Calculations on Mo substituting for Mg (site 2 of 3) in wadsleyite (Mg2SiO4) [Imma] (1 in 16) with GGA-PBEsol yield a total spin magnetic moment of the cell of 2 μB. Calculations on the (100) surface of V2RhGa [I4/mmm] (10.3 Å film) with PET-OMat-S (machine-learned potential) yield a surface energy σ of 2.02 J m⁻². Calculations on HfPdIn2 [P4/mmm] with GGA-PBEsol yield a DOS within ~0.4 eV of E_F of 0.421 states/eV per atom. Calculations on an In4PAs3(010) slab [Cm] (4.3 Å thick layer) with LDA yield an IP of 5.29 eV. With GGA-PBEsol, we obtain for an Au2In2SnBi(11-20) slab [R3m] (4.6 Å thick layer) a DOS within ~0.2 eV of E_F of 0.471 states/eV per atom. With GGA-PBEsol, we obtain for YNiAl4Ge2 [R-3m] (remark: without LO-TO splitting) a maximum zone-center phonon frequency (no LO-TO splitting) of 337 cm^-1. Calculations on BaBi2O4 [C2/m] with LDA (remark: doubtful: it includes the strain energy of another functional's geometry) yield a heat of formation of -1.93 eV/atom. With r2SCAN+SOC, we obtain for the neutral V(Ti) defect (site 1 of 2) in Ti2GaGe3 [Amm2] (54-atom simulation cell, with respect to the elemental phases) (remark: doubtful: it includes the strain energy of another functional's geometry) an energy of formation of 2.86 eV.